Crystal & Symmetry & System & experimental value & Method & Remark & Magnetization M [Bohr magnetons per atom] \\
\hline
CeCu2Ge2 & I4/mmm & - & - & PBE & - & 0.12 \\
VZrHfTe6 & Cm & 2D sheet, number of layers: 1 & - & PBE+D3(BJ) & - & 0.19 \\
NiPdCoFe3 & Amm2 & (010) surface plane, thickness t = 3.6 Å & - & AM05 & - & 1.93 \\
nickel orthosilicate spinel & - & - & - & PBEsol & doubtful & 0.57 \\
Ru2CoSn & Fm-3m & (110) surface, 4.3 Å film & - & PBEsol & - & 0.61 \\
VAu4 & I4/m & - & saturation moment per atom 0.2 μB (0 K, approximate value, ordered alloy) & PBEsol & - & 0.36 \\
MnLaSi & P4/nmm & - & saturation moment per atom 0.08 μB (PbFCl type) & rVV10 & - & 0.62 \\
dhcp cobalt & - & - & Co (phase not stated): saturation moment per atom 1.71 μB (ground state) & PBEsol & - & 1.58 \\
MnPdGe & - & (10-10) film, about 10 Å thick, with Ni for the outermost Pd & - & PBEsol & - & 1.20 \\
CoMnF4 & - & thin film exposing the (100) face, approximately 10 Å in thickness, {110}-oriented in the parent tetragonal frame, bromine in place of the outermost fluorine & - & HSE03 & - & 1.33 \\
FeMnV2 & P4/mmm & (110) surface plane, thickness t = 6.0 Å & - & r2SCAN & doubtful & 0.21 \\
ruthenium & - & thin film exposing the (0001) face, ca. 13 Å thick, outermost ruthenium exchanged for iron & - & PBEsol & - & 0.84 \\
L11 PtCo & - & (11-20) surface plane, thickness t = 9.3 Å & - & PBEsol & - & 1.12 \\
PdCo & R-3m & - & PdCo (Fm-3m): saturation moment per atom 1.16 μB (extrapolated to 0 K and infinite field, magnetic induction) & PBE & - & 1.06 \\
FeNi3 & - & thin film exposing the (111) face, slab thickness of about 10 Å & - & LDA (VWN) & - & 1.20 \\
Fe & - & (111) film, about 7 Å thick & - & PBEsol & - & 2.33 \\
FeCo & Pm-3m & - & saturation moment per atom 2.35 μB (CuZn type, 0 K, ordered state) & LDA & - & 2.12 \\
AlNiCo2 & I4/mmm & (100) surface plane, thickness t = 5.3 Å & - & PBEsol & - & 0.77 \\
CuO & - & (101) film, about 8 Å thick, with Se for the outermost O & - & r2SCAN & - & 0.10 \\
MnP2O6 & P-31m & - & - & PBE & - & 0.56 \\
Mn2LaGe2 & I4/mmm & (101) surface plane, thickness t = 3.8 Å & - & PBEsol & - & 1.34 \\
VZnF5 & C2/c & - & - & r2SCAN & - & 0.29 \\
inverse Heusler Mn2CoSi & F-43m & (110) surface, 7.9 Å film & - & r2SCAN & - & 2.03 \\
PdFeMnSi & - & thin film exposing the (110) face, slab thickness of about 8 Å & - & RPBE & - & 1.22 \\
TaTiO4 & Cmmm & - & - & PBEsol & - & 0.10 \\
PbCoMn & P6_3/mmc & (11-20) surface plane, thickness t = 4.5 Å & - & PBE & - & 1.58 \\
Heusler Ni2MnSn & Fm-3m & (110) surface, 8.4 Å film & - & PBE & - & 1.09 \\
SnFe3 & P6_3/mmc & (0001) surface plane, thickness t = 6.4 Å & - & PBEsol & - & 1.72 \\
brucite-type H2MnO2 & - & 2D sheet, number of layers: 1 & - & LDA+U & not the ground state & 1.00 \\
MnO2 & - & (100) film, about 9 Å thick, with S for the outermost O & - & r2SCAN & - & 1.00 \\
Cu2NiCo & I-4m2 & (100) surface plane, thickness t = 5.3 Å & - & PBEsol & - & 0.57 \\
Fe3Al & Fm-3m & - & saturation moment per atom 1.3 μB & WC & - & 1.49 \\